zincblende Si0.5Ge0.5 (F-43m, #216), tungsten interstitial, an ordered alloy, charge +1, spin 1/2, about C3v symmetry, nucleus: Si with 4 Ge at 2.39 to 2.40 Å, 4.62 Å from the atom with the most spin, mean of 3 alike by DD-PBE0 on HSE06 geometries (remark: sensitive to the k-mesh) -> N↑ − N↓ in the atom's Voronoi cell 0.003 electrons
hafnon (hafnium(IV) silicate), silicon-on-hafnium antisite next to a hydrogen interstitial, charge 0, spin 1/2, about C1 symmetry, nucleus: Hf with 8 O at 2.07 to 2.27 Å, 6.97 Å from the atom with the most spin by DFT-HSE06 (remark: this charge is never the stable one) -> N↑ − N↓ in the atom's Voronoi cell 0.001 electrons, d-projected spin magnetization within the atom's PAW sphere 0.001 electrons
4H-carborundum, silicon-on-carbon antisite next to a vanadium dopant on a silicon site, 4H polytype, charge +2, spin 1/2, on the hexagonal site of C and the hexagonal site of Si, about Cs symmetry, nucleus: Si with 4 C at 1.86 to 1.93 Å and 1 V at 2.64 Å, 2.64 Å from the atom with the most spin by DD-PBE0 on HSE06 geometries -> N↑ − N↓ in the atom's Voronoi cell 0.015 electrons
alpha-aluminium oxide, gallium dopant on an aluminum site next to an yttrium dopant on an aluminum site, charge -1, spin 1/2, about C1 symmetry, nucleus: Ga with 4 O at 1.88 to 2.23 Å, part of the defect and with the most spin by PBEsol on HSE06 geometries (remark: this charge is never the stable one) -> N↑ − N↓ in the atom's Voronoi cell 0.368 electrons
monoclinic hafnium dioxide, sulfur dopant on an oxygen site next to a tungsten dopant on a hafnium site, charge -1, spin 3/2, on the O site with 3 Hf at a mean 2.08 Å, about C1 symmetry, nucleus: Hf with 7 O at 1.99 to 2.28 Å, 3.84 Å from the atom with the most spin by r2SCAN on HSE06 geometries -> N↑ − N↓ in the atom's Voronoi cell 0.034 electrons
rutile titanium(IV) oxide, cobalt dopant on a titanium site, charge -1, spin 2, about D2h symmetry, nucleus: Co with 6 O at 1.97 to 2.01 Å, part of the defect and with the most spin by PBEsol on HSE06 geometries (remark: the ground state is unsure) -> N↑ − N↓ in the atom's Voronoi cell 2.853 electrons
3C-gallium monophosphide, cadmium dopant on a gallium site next to a cadmium dopant on a gallium site, charge -1, spin 1/2, about C2v symmetry, nucleus: P with 2 Ga at 2.30 Å and 2 Cd at 2.52 Å, with the most spin by PBEsol on HSE06 geometries -> N↑ − N↓ in the atom's Voronoi cell 0.222 electrons
rutile SnO2 (P42/mnm), Ta on Sn's site next to a vacancy of Sn, charge -2, spin 1/2, about C1 symmetry, nucleus: Sn with 6 O at 2.06 to 2.08 Å, 3.57 Å from the atom with the most spin by r2SCAN on HSE06 geometries -> N↑ − N↓ in the atom's Voronoi cell -0.001 electrons
diamond cubic Si (Fd-3m), Ge on Si's site next to Te on Si's site, charge +1, spin 1/2, about C3v symmetry, nucleus: Si with 4 Si at 2.35 to 2.36 Å, 3.61 Å from the atom with the most spin, mean of 3 alike by DFT-HSE06 (remark: probably depends on the cell's size; sensitive to the k-mesh) -> N↑ − N↓ in the atom's Voronoi cell 0.008 electrons, d-projected spin magnetization within the atom's PAW sphere 0.001 electrons
cubic diamond (carbon), substitutional tin impurity next to the vacancy, charge -1, spin 1/2, about C2h symmetry, nucleus: C with 4 C at 1.54 to 1.55 Å, 2.41 Å from the atom with the most spin, mean of 4 alike by r2SCAN on HSE06 geometries -> N↑ − N↓ in the atom's Voronoi cell 0.014 electrons
disilicon dinitride oxide (Si2N2O) (Cmc21, #36), chromium dopant on a silicon site, charge -2, spin 2, about C1 symmetry, nucleus: Si with 1 O at 1.63 Å and 3 N at 1.64 to 1.74 Å, 3.04 Å from the atom with the most spin by PBEsol on HSE06 geometries -> N↑ − N↓ in the atom's Voronoi cell 0.017 electrons
ordered Hf0.5Zr0.5O2 (Pc, #7), lanthanum dopant on a zirconium site next to a strontium dopant on a hafnium site, polar orthorhombic phase, Hf and Zr in alternate (001) planes, charge 0, spin 1/2, about C1 symmetry, nucleus: La with 8 O at 2.20 to 2.91 Å, part of the defect, 4.7 Å from the atom with the most spin by PBEsol on HSE06 geometries (remark: the defect's images may have set the spin's place) -> N↑ − N↓ in the atom's Voronoi cell 0.009 electrons